First-principles data

crystal	space group	functional	result
AgGa4La2Pt3	P-4m2	r2SCAN meta-GGA	mean La Bader volume 21.6 Å³; mean Pt Bader volume 25.4 Å³; mean Ag Bader volume 19.9 Å³; mean Ga Bader volume 14.9 Å³
Ni9Sb2Sn	P4/mmm	r2SCAN meta-GGA	abs. cross section per particle volume (small sphere in water, 400–700 nm) 21 μm²/μm³; abs. cross section per particle volume (small sphere in water, 700–1350 nm) 3.0 μm²/μm³
CaNiAl6	P4/mmm	r2SCAN meta-GGA	abs. cross section per particle volume (small sphere in water, 400–700 nm) 11 μm²/μm³; abs. cross section per particle volume (small sphere in water, 700–1350 nm) 6.7 μm²/μm³
Au6CaMg	Pmm2	r2SCAN meta-GGA	Mg quadrupolar coupling constant CQ (absolute value) 0.527 MHz; highest zero-field quadrupole resonance frequency of the Mg nuclei 0.149 MHz
Mg2FeIrO6	R3	r²SCAN+U	compression modulus 182 GPa
Bi4P6S18	P21/c	r²SCAN+rVV10	heat of formation -0.38 eV/atom
CaNi2Si	Pmmn	r2SCAN meta-GGA	modulus of rigidity (G) 35.5 GPa; modulus of elasticity 92.9 GPa; Poisson's ratio σ 0.31; density 4.58 g/cm3; bulk modulus of elasticity 79.5 GPa; elastic anisotropy index Aᵁ 2.4
O3Rb2Te	P-3	HSE06 hybrid DFT	calculated Eg^dir 4.96 eV; calculated Eg^SOC 4.77 eV; calculated direct band gap with SOC 4.95 eV
H2Li3O16P4V2	P1	r²SCAN+U	electron effective mass along the a axis 2.9 m_0; conduction-band effective mass at 12° from [011] 47 m_0
Au8In2Sb	P-1	r2SCAN meta-GGA	resistivity–mean free path product along the worst axis 20.7 ×10⁻¹⁶ Ω m²
MgSe4Yb2	Fd-3m	r²SCAN+rVV10	magnetic moment per atom 0.00 μB per atom
Ca3PSb	Pnma	r²SCAN+rVV10	EFG Vzz (Sb) -4.73 ×10²¹ V/m²; asymmetry parameter of the electric field gradient at Sb 0.27; Sb quadrupolar coupling constant CQ (absolute value) 62.2 MHz; highest zero-field quadrupole resonance frequency of the Sb nuclei 18.4 MHz; EFG Vzz (P) -1.53 ×10²¹ V/m²; asymmetry parameter of the electric field gradient at P 0.97